{"compound": "rock-salt magnesium oxide", "system": "rhenium on the magnesium site, charge +1, spin 1, about D4h symmetry, nucleus: O with 5 Mg at 2.10 to 2.13 Å and 1 Re at 2.13 Å, 2.13 Å from the atom with the most spin, mean of 4 alike", "method": "PBEsol on HSE06 geometries", "¹⁷O A_iso [MHz]": -0.21, "¹⁷O anisotropic hfi parameter (A∥ − a)/2 [MHz]": -3.73, "quadrupolar coupling constant χ of oxygen-17 [MHz]": -3.18, "spin-up minus spin-down electron count in the atom's Voronoi cell [electrons]": 0.052}
{"compound": "zircon-type hafnium silicate", "system": "copper on the hafnium site, charge -1, spin 1, about C2v symmetry, nucleus: O with 1 Si at 1.63 Å and 2 Hf at 2.13 to 2.29 Å, 4.44 Å from the atom with the most spin, mean of 2 alike", "method": "PBEsol on HSE06 geometries", "¹⁷O A_iso [MHz]": -1.83, "¹⁷O anisotropic hfi parameter (A∥ − a)/2 [MHz]": -1.87, "quadrupolar coupling constant χ of oxygen-17 [MHz]": -2.81, "spin-up minus spin-down electron count in the atom's Voronoi cell [electrons]": 0.022}
{"compound": "α-quartz SiO2", "space_group": "P3221", "system": "Mg on Si's site next to interstitial Na, charge 0, spin 1/2, about C1 symmetry, nucleus: O with 2 Si at 1.62 Å, 4.82 Å from the atom with the most spin", "method": "DD-PBE0 on HSE06 geometries", "¹⁷O A_iso [MHz]": -6.98, "¹⁷O anisotropic hfi parameter (A∥ − a)/2 [MHz]": -1.80, "quadrupolar coupling constant χ of oxygen-17 [MHz]": -5.41, "spin-up minus spin-down electron count in the atom's Voronoi cell [electrons]": 0.009}
{"compound": "m-hafnium oxide", "system": "nitrogen–yttrium complex (N_O–Y_Hf), charge -1, spin 1/2, on the O site with 4 Hf at a mean 2.20 Å, about C1 symmetry, nucleus: O with 3 Hf at 2.13 to 2.19 Å and 1 Y at 2.24 Å, 2.73 Å from the atom with the most spin", "method": "HSE06", "remark": "this charge is never the stable one", "¹⁷O A_iso [MHz]": -6.76, "¹⁷O anisotropic hfi parameter (A∥ − a)/2 [MHz]": -3.88, "quadrupolar coupling constant χ of oxygen-17 [MHz]": 1.43, "η": 0.46, "spin-up minus spin-down electron count in the atom's Voronoi cell [electrons]": 0.021, "s-orbital spin population in the atom's PAW sphere [electrons]": 0.001}
{"compound": "β-Ga2O3", "space_group": "C2/m", "system": "In on Ga's site next to a vacancy of Ga, charge -1, spin 1, on the Ga site with 4 O at a mean 1.84 Å and the Ga site with 6 O at a mean 2.00 Å, about Cs symmetry, nucleus: O with 2 Ga at 1.98 Å, with the most spin", "method": "DD-PBE0 on HSE06 geometries", "¹⁷O A_iso [MHz]": -24.7, "¹⁷O anisotropic hfi parameter (A∥ − a)/2 [MHz]": -68.0, "quadrupolar coupling constant χ of oxygen-17 [MHz]": -14.7, "spin-up minus spin-down electron count in the atom's Voronoi cell [electrons]": 0.937}
{"compound": "HZO", "space_group": "No. 7", "system": "silicon–oxygen complex (Si_Hf–O_i), polar orthorhombic phase, Hf and Zr in alternate (001) planes, charge +1, spin 1/2, about C1 symmetry, nucleus: O with 1 Si at 1.80 Å, 2 Zr at 2.12 to 2.79 Å and 1 Hf at 2.31 Å, 2.49 Å from the atom with the most spin", "method": "DD-PBE0 on HSE06 geometries", "remark": "this charge is never the stable one", "¹⁷O A_iso [MHz]": -4.38, "¹⁷O anisotropic hfi parameter (A∥ − a)/2 [MHz]": -3.32, "quadrupolar coupling constant χ of oxygen-17 [MHz]": -3.22, "spin-up minus spin-down electron count in the atom's Voronoi cell [electrons]": 0.017}
{"compound": "alpha-alumina", "space_group": "No. 167", "system": "magnesium–yttrium complex (Mg_Al–Y_Al), charge +1, spin 1, about C1 symmetry, nucleus: O with 3 Al at 1.89 to 1.95 Å, 1 O at 2.16 Å and 1 Mg at 2.41 Å, 2.76 Å from the atom with the most spin", "method": "DD-PBE0 on HSE06 geometries", "¹⁷O A_iso [MHz]": -33.1, "¹⁷O anisotropic hfi parameter (A∥ − a)/2 [MHz]": -51.4, "quadrupolar coupling constant χ of oxygen-17 [MHz]": -10.2, "spin-up minus spin-down electron count in the atom's Voronoi cell [electrons]": 0.639}
{"compound": "rutile tin dioxide", "system": "niobium–zinc complex (Nb_Sn–Zn_Sn), charge +1, spin 1, about C1 symmetry, nucleus: O with 2 Sn at 2.20 to 2.21 Å and 1 Zn at 2.22 Å, 2.88 Å from the atom with the most spin", "method": "r2SCAN on HSE06 geometries", "remark": "in a test radical the isotropic part was over 25% off the all-electron value", "¹⁷O A_iso [MHz]": -48.3, "¹⁷O anisotropic hfi parameter (A∥ − a)/2 [MHz]": -59.4}
{"compound": "tetragonal SrTiO3", "space_group": "I4/mcm", "system": "Al on Ti's site next to F on O's site, charge +1, spin 1/2, on the O site with 4 Sr and 2 Ti at a mean 2.49 Å, about C1 symmetry, nucleus: O with 2 Ti at 1.93 to 1.99 Å and 2 Sr at 2.65 to 2.66 Å, 2.83 Å from the atom with the most spin", "method": "r2SCAN on HSE06 geometries", "remark": "some of the distortion may be the host's own; in a test radical the isotropic part was over 25% off the all-electron value", "¹⁷O A_iso [MHz]": -7.72, "¹⁷O anisotropic hfi parameter (A∥ − a)/2 [MHz]": -6.67}
{"compound": "monoclinic zirconia", "space_group": "No. 14", "system": "lanthanum–vacancy complex (La_Zr–V_O), charge -2, spin 1/2, on the O site with 3 Zr at a mean 2.09 Å, about C1 symmetry, nucleus: O with 4 Zr at 2.11 to 2.46 Å, 2.46 Å from the atom with the most spin", "method": "DD-PBE0 on HSE06 geometries", "¹⁷O A_iso [MHz]": -5.83, "¹⁷O anisotropic hfi parameter (A∥ − a)/2 [MHz]": -0.98, "quadrupolar coupling constant χ of oxygen-17 [MHz]": -0.82, "spin-up minus spin-down electron count in the atom's Voronoi cell [electrons]": 0.010}
{"compound": "wurtzite zinc oxide", "system": "silver–lithium complex (Ag_Zn–Li_i), charge +1, spin 1/2, about Cs symmetry, nucleus: O with 1 Li at 1.83 Å, 3 Zn at 1.98 to 2.03 Å and 1 Ag at 2.38 Å, 2.38 Å from the atom with the most spin, mean of 2 alike", "method": "HSE06", "¹⁷O A_iso [MHz]": -17.7, "¹⁷O anisotropic hfi parameter (A∥ − a)/2 [MHz]": -13.5, "quadrupolar coupling constant χ of oxygen-17 [MHz]": 1.24, "η": 0.51, "spin-up minus spin-down electron count in the atom's Voronoi cell [electrons]": 0.077, "s-orbital spin population in the atom's PAW sphere [electrons]": 0.003}
{"compound": "wurtzite aluminum nitride", "system": "calcium–oxygen complex (Ca_Al–O_N), charge +1, spin 1/2, about C1 symmetry, nucleus: O with 3 Al at 1.87 to 1.89 Å and 1 Ca at 2.20 Å, part of the defect, 3.75 Å from the atom with the most spin", "method": "r2SCAN on HSE06 geometries", "remark": "in a test radical the isotropic part was over 25% off the all-electron value", "¹⁷O A_iso [MHz]": 0.26, "¹⁷O anisotropic hfi parameter (A∥ − a)/2 [MHz]": -0.14}